Calculated properties

PBE0-D3(BJ)//ωB97X-D3(BJ) run on gaseous CrO2H(OiPr), name: hydrido(isopropoxo)dioxochromium (remark: not checked against measurements; the double hybrid and the other functionals disagree) finished: vertical IE = 10.84 eV, adiabatic ionization energy (rearranged cation) = 7.21 eV, vertical EA = 2.01 eV, EA_ad = 2.67 eV, VDE (anion) = 3.24 eV